{"compound": "ordered InP₀.₄As₀.₂Sb₀.₄(100) surface", "space_group": "Imm2, No. 44", "system": "4.4 Å slab", "method": "SG4", "calculated direct gap E_g,dir [eV]": 1.502}
{"compound": "ordered ZnS₀.₂₅Te₀.₇₅(100) surface", "space_group": "I4̄2m, No. 121", "system": "11.8 Å slab", "method": "hybrid DFT (HSE06)", "calculated direct gap E_g,dir [eV]": 1.697}
{"compound": "CdCu₂GeS₃Te(010) surface", "space_group": "Cm, No. 8", "system": "11.9 Å slab", "method": "HISS+SOC", "calculated direct gap E_g,dir [eV]": 2.376}
{"compound": "SnZnBa₂(010) surface", "space_group": "P2₁/m, No. 11", "system": "14.4 Å slab", "method": "hybrid DFT (HSE06)", "remark": "doubtful: the gap is so narrow that the bands may be crossed or inverted", "calculated direct gap E_g,dir [eV]": 0.133}
{"compound": "K₃OBr", "space_group": "P4/mbm, No. 127", "method": "DFT (r2SCAN)", "calculated direct gap E_g,dir [eV]": 1.391}
{"compound": "Pb5Se2Te3", "space_group": "R-3m", "system": "(11-20) surface, 8.9 Å film", "method": "hybrid DFT (HSE06)", "calculated direct gap E_g,dir [eV]": 1.541}
{"compound": "ordered InP₀.₂₅Sb₀.₇₅(112̄0) surface", "space_group": "R3m, No. 160", "system": "9.0 Å slab", "method": "DFT (PBEsol)", "calculated direct gap E_g,dir [eV]": 0.838}
{"compound": "ordered Hf₀.₅Zr₀.₅S₂", "space_group": "C2/m, No. 12", "method": "r2SCAN+D3(BJ)", "calculated direct gap E_g,dir [eV]": 1.226}
{"compound": "Ag₃PSe₄", "space_group": "Pmn2₁, No. 31", "method": "HSE12", "calculated direct gap E_g,dir [eV]": 1.895}
{"compound": "Cu₂RbI₃(100) surface", "space_group": "Pnma, No. 62", "system": "13.9 Å slab", "method": "hybrid DFT (HSE06)", "calculated direct gap E_g,dir [eV]": 3.515}
{"compound": "LuYO₃(112̄0) surface", "space_group": "R3c, No. 161", "system": "11.4 Å slab", "method": "HSEsol", "calculated direct gap E_g,dir [eV]": 4.645}
{"compound": "Mg₂CaAsSb", "space_group": "P3m1, No. 156", "method": "DFT (r2SCAN)", "calculated direct gap E_g,dir [eV]": 1.633}